Simulation summary

With transition-state theory on rev-vdW-DF2//r2SCAN+rVV10, we obtain for the reaction benzaldehyde → C7H6O* (in which the surface's O-Si bond parts) on amorphous SiO2 with 4.1 OH per nm² (1.45 nm² cell, gas at 10 Pa) (remark: this method missed its lab check on sticking probabilities; one patch of a glass that a learned potential made; the slab has a lower form) a Arrhenius activation energy of the reaction from the adsorbed state (250 °C) of 2.01 eV, a log10 of the rate constant of the reaction from the adsorbed state in s⁻¹ (250 °C) of -6.9, a log10 of the reverse rate constant in s⁻¹ (250 °C) of -5.0 and a log10 of the reaction probability per collision (250 °C) of -14.3. With HSE06-D3//r2SCAN+rVV10, we obtain for acetone adsorbed on Si(100)-(2×1), with one OH and one H on each dimer, and every OH on the same side of the row (coverage 0.85 per nm², reacted: C3H7O (with H from the surface, on Si)) (remark: not checked against measurements; other products may be lower) a reactive adsorption energy from the gas (negative if exothermic) of -1.72 eV. Calculations on wurtzite AlN with In on 16.7% of the cation sites and Y on 16.7% of the cation sites (stress-free, one quasi-random Al32In8Y8N48 cell) with GGA-PBEsol (remark: the same calculation in r2SCAN+rVV10 missed its lab check) yield an optical permittivity perpendicular to c of 5.58 and an optical permittivity along c of 5.78. Calculations on SiH2(NEt2)2 adsorbed on bare monoclinic ZrO2(-111) (coverage 0.75 per nm², intact) with HSE06-D3//r2SCAN+rVV10 (remark: not checked against measurements) yield an adsorption energy (negative if bound) of -2.42 eV. With r²SCAN, we obtain for an O atom (bonded to 1 In and 2 Ga; 3.26 Å from the defect) at interstitial H (charge +1; as a hydroxyl; nearest metals In at 2.6 Å, Ga at 2.7 Å, Zn at 2.7 Å, Zn at 2.8 Å and Ga at 3.0 Å) in amorphous InGaZnO4 (remark: not checked against measurements; a learned potential made the glass; without the cell's charged background, about 0.2 eV higher per unit of positive charge; with the core hole its sign may differ) an initial-state O 1s binding-energy shift (relative to its element's mean in the defect-free film) of 0.59 eV and an initial-state O 1s binding-energy shift (relative to the same atom without the defect) of 0.16 eV. With r²SCAN, we obtain for one excess Al atom in organosilicate low-k dielectric (SiCOH) with 1/4 of bridges as CH2 (mean over cells' lowest sites) (remark: not checked against measurements; the glass is a bond-switching model) a transition level above valence band (+3/+1) of 0.23 eV and a transition level above valence band (+1/0) of 3.87 eV. Calculations on acetone adsorbed on bare monoclinic HfO2(-111) (coverage 0.76 per nm², intact) with r2SCAN+rVV10 (remark: a bond of the surface opens) yield a deformation energy of the surface of 1.62 eV, a deformation energy of the adsorbate of 1.88 eV, an interaction energy of the deformed adsorbate and surface of -5.25 eV and a nonlocal dispersion term of the adsorption energy of -0.36 eV. Calculations on the reaction Cu(P(CH3)3)(acac)* + H* → Cu(P(CH3)3)* + Hacac* on Al-terminated θ-CuAl2(001) (Hacac: acetylacetone (enol), acac: acetylacetonate) with harmonic transition-state theory on RPBE//rev-vdW-DF2 (remark: the barrier may be far too high, as the path may not begin at the reactant's lowest pose; probably too high; only an estimate, as no saddle converged) yield a log10 of the backward rate constant in s⁻¹ (300 °C, per site at unit coverages) of 3.5. Calculations on interstitial P in zinc-blende GaP (F-43m) (charge 0, spin 1/2, about Cs symmetry, nucleus: P with 4 Ga at 2.36 to 2.39 Å, 3.12 Å from the atom with the most spin, mean of 2 alike) with DD-PBE0 on HSE06 geometries (remark: the isotropic part lacks core polarization) yield an isotropic ³¹P hyperfine coupling a of 112 MHz and an axial ³¹P hyperfine coupling b (A∥ = a + 2b) of 7.08 MHz. With rev-vdW-DF2, we obtain for a single Rh atom adsorbed on the H-passivated Ge(100)-2×1 surface with one H per dimer atom (including any reaction with the surface) (remark: the same calculation in r2SCAN+rVV10 missed its lab check; it reacts with the surface, and a lower structure may well be missing) a binding energy against the free atom (positive if bound) of 4.60 eV. Calculations on the dissociation of adsorbed CH3CCH into adsorbed CH2CCH and H on Mo(321) with rev-vdW-DF2 (remark: not checked against measurements) yield a reaction energy (each species adsorbed separately) of -0.21 eV. With PBE0-D3(BJ)//ωB97X-D3(BJ), we obtain for the gas-phase dissociative ionization e⁻ + AlH(NHtBu) → Al(NHtBu) + H⁺ + 2 e⁻ (remark: not checked against measurements) a thermochemical threshold energy at 0 K of 15.45 eV. With r2SCAN+rVV10, we obtain for B on S's site in 3R-MoS2 (R3m) (on the 3a site with 3 Mo neighbours at a mean 2.40 Å) a Bader charge of the B atom (defect charge -1) of -0.33 e. Calculations on the reaction O-H* + Ir(acac)3 → O-Ir(acac)2* + Hacac (first ligand exchange) on hydroxyl-terminated α-Al2O3(0001), 15.3 bridging OH per nm² (1.37 nm² cell) with r2SCAN+rVV10 (remark: not checked against measurements; a structure isn't fully relaxed) yield an adsorption energy before reaction (negative if bound) of -0.99 eV, a reaction energy (from the separated reactants to the separated products) of 1.95 eV, a reaction energy (from the separated reactants to the separated products, at the best site found) of 0.87 eV and a reaction energy (from the separated reactants to the adsorbed products, before desorption) of 0.32 eV. With r2SCAN+rVV10, we obtain for the reaction N-H* + Hf(NEtMe)4 → N-Hf(NEtMe)3* + HNEtMe (first ligand exchange) on (0001) surface of β-Si3N4 covered by 6.0 NH2 and 6.0 NH per nm² (1.50 nm² cell) (remark: not checked against measurements) an adsorption energy before reaction (negative if bound) of -0.98 eV, a reaction energy (from the separated reactants to the separated products) of -0.58 eV, a reaction energy (from the separated reactants to the separated products, at the best site found) of -0.71 eV and a reaction energy (from the separated reactants to the adsorbed products, before desorption) of -0.49 eV. With harmonic transition-state theory on r2SCAN+rVV10//rev-vdW-DF2, we obtain for the elementary step C2H4* → CH2CH* + H* on CH3C-covered Rh(111) with 6.0 preadsorbed CH3C per nm² (1.01 nm² cell) (remark: the same calculation in rev-vdW-DF2 missed its lab check on clean surfaces' barriers; the slab's lower magnetic state isn't used) a log10 of the forward rate constant in s⁻¹ (200 °C) of 7.7, a log10 of the forward rate constant in s⁻¹ (300 °C) of 8.6, a log10 of the forward rate constant in s⁻¹ (400 °C) of 9.2 and a log10 of the backward rate constant in s⁻¹ (300 °C, per site at unit coverages) of 6.6. Calculations on a Ge DB backed by three O atoms near the Ge(001)/GeO2 interface (3.7 Å into the amorphous GeO2 from interface 2, total charge 0, reaction: Ge-H → bare Ge + H on a nearby anion) with r2SCAN + transition-state theory with a kT/h prefactor (remark: one path at one site in one model; not checked against measurements) yield a log10 of the zero-point-corrected forward rate per second (at 125 °C) of 0.8 and a log10 of the zero-point-corrected forward rate per second (at 400 °C) of 6.0. With ωB97M-V/SMD//B3LYP-D4, we obtain for the intermediate in the aqueous cleavage of the Al-F bond of AlF2(H2O)3-F by F⁻ (3 further explicit waters, etchant at 1 mol/L, a path on which the metal first binds the new group; at this point: with the bond whole and a new group other than water on the metal) a Al-F Wiberg bond order (bond to the leaving group) of 0.48, an intrinsic atomic orbital charge on the central Al of 1.59 e and an intrinsic atomic orbital charge on the leaving F of -0.65 e. Calculations on gaseous Mo(NEtMe)5 with PBE0-D3(BJ) yield a dipole moment of 1.55 D, a HOMO energy of -4.29 eV, a calculated HOMO-LUMO gap of 2.90 eV, a zero-point energy of 1452.0 kJ/mol, a standard entropy at 298 K of 793 J/(mol K) and a harmonic wavenumber of the strongest infrared band of 1017 cm-1. With harmonic transition-state theory on r2SCAN+rVV10//rev-vdW-DF2, we obtain for the surface reaction NH2(ads) + O(ads) → NH(ads) + OH(ads) on Ir(211) (remark: the same calculation in rev-vdW-DF2 missed its lab check on barriers; the barrier may be too low, as DFT didn't follow the whole path; a much lower path may exist) a log10 of the forward rate constant in s⁻¹ (200 °C, per site at unit coverages) of -5.7, a log10 of the forward rate constant in s⁻¹ (300 °C, per site at unit coverages) of -2.5, a log10 of the forward rate constant in s⁻¹ (400 °C, per site at unit coverages) of -0.2 and a log10 of the backward rate constant in s⁻¹ (300 °C, per site at unit coverages) of 0.1. Calculations on Si–Si bond rupture in aqueous medium with HF as the etching species (silicon represented by the cluster SiH2(SiH3)–SiH3) (3 further explicit waters, etchant at 1 mol/L, direct path with no adduct) with r2SCAN-D4/SMD//B3LYP-D4 (remark: this method missed its lab check) yield a Gibbs energy barrier at 25 °C (largest rise from the reactants or any minimum reached first) of 103.5 kJ/mol and a log10 of the Eyring rate per bond in s⁻¹ (25 °C, 1 mol/L of etchant) of -5.3. Calculations on the point defect Ni_i in cubic BP (neutral) with HSE06 (partly with r2SCAN force constants) + T-matrix and Boltzmann transport (remark: the same calculation in r2SCAN missed its lab check) yield a lattice thermal conductivity at 300 K (1e17 defects/cm³) of 531 W/(m K), a lattice thermal conductivity at 300 K (1e18 defects/cm³) of 513 W/(m K), a lattice thermal conductivity at 300 K (1e19 defects/cm³) of 440 W/(m K), a lattice thermal conductivity at 300 K (1e20 defects/cm³) of 240 W/(m K) and a lattice thermal conductivity at 300 K (1e21 defects/cm³) of 69.9 W/(m K). With transition-state theory on PBE0-D3(BJ), we obtain for the gas-phase reaction SnMe3(NHEt) → SnHMe3 + HN=CHMe (remark: not checked against measurements) a log10 of the high-pressure rate constant in s⁻¹ (200 °C) of -13.4, a log10 of the high-pressure rate constant in s⁻¹ (300 °C) of -8.7 and a log10 of the high-pressure rate constant in s⁻¹ (400 °C) of -5.5. Calculations on the etch reaction MgF2(s) + TMEDA(g) → MgF2(TMEDA)(g) (TMEDA = tetramethylethylenediamine) of bulk MgF2 (P42/mnm) with RPBE//r2SCAN+rVV10 (remark: only r2SCAN+rVV10 has a lab check's verdict) yield an overall reaction energy per atom removed of 1.38 eV.